Computed values

RPBE gives In2Te3 in Imm2 a formation energy of -0.34 eV/atom. Experimentally, In2Te3 (F-43m) has a formation enthalpy of -191.7 kJ/mol.
r2SCANh predicts that hexagonal ReB2 in P63/mmc has a formation energy of -0.48 eV/atom.